Simulation summary

With TM, we obtain for a neutral vacancy on the lead sublattice (site 2 of 2) in Pb₄GeTe₅ (space group C2/m, No. 12) (30-atom cell, from the pure elements) (remark: doubtful: it includes the strain energy of another functional's geometry) a formation energy of 1.9 eV.